[DFT-HSE06] CaHgSn, thin (10-10)-oriented layer, about 8 Å thick: density of states within about 0.2 eV of the Fermi level = 0.502 states/eV per atom
[DFT-HSE06] W2Fe3Si (space group P6_3/mmc), (10-10) facet, 12.2 Å film: density of states within about 0.2 eV of the Fermi level = 0.274 states/eV per atom, spin polarisation near the Fermi level = -3.59 %, largest spin moment on one atom = 3.272 μB
[mBEEF] AlB2-type vanadium diboride (space group P6/mmm), (10-11) facet, 15.6 Å film: density of states within about 0.2 eV of the Fermi level = 0.362 states/eV per atom
[r2SCAN+SOC] Sc4STe5 (space group C2/m): density of states within about 0.2 eV of the Fermi level = 0.167 states/eV per atom
[DFT-r2SCAN] Ni2AuSn (space group I4/mmm), (101) facet, 4.4 Å film (remark: doubtful): density of states within about 0.2 eV of the Fermi level = 0.676 states/eV per atom
[DFT-r2SCAN] Mg2Ni3P (space group P6_3/mmc), (10-10) facet, 12.7 Å film: density of states within about 0.2 eV of the Fermi level = 0.580 states/eV per atom
[DFT (LDA)] Ti4GaGeN2 (space group P-6m2), (11-20) facet, 7.5 Å film: density of states within about 0.2 eV of the Fermi level = 0.613 states/eV per atom
[HSE12s] Sc2Cu2Zn3 (space group C2/m), (100) facet, 12.5 Å film: density of states within about 0.2 eV of the Fermi level = 0.537 states/eV per atom